According to rVV10, chlorine on the tellurium site (site 4 of 4) in SnHfS₂Te₂ [P3m1] (1 of 12 replaced) has an energy of substitution of -1.4 eV. At the HSE06 level, fluorine on the oxygen site (site 2 of 2) in 9R-RuBaO₃ (1 of 18 replaced) (remark: doubtful: the cells may differ in a second way, such as a distortion that only some of them made, so their differences needn't come from the stated change) shows an energy of substitution of -1.7 eV. According to HSE06+D3, an isolated sheet of Sb₆S₃Se₂Te₄ [Cm] (thickness of 2 layers) has a cleavage energy E_cl of 0.2 J/m². According to r²SCAN+D3(BJ), a neutral Te vacancy in ZrNbSe2Te2 [P2/m] (24-atom cell, from the pure elements) has an E_form of 2.4 eV.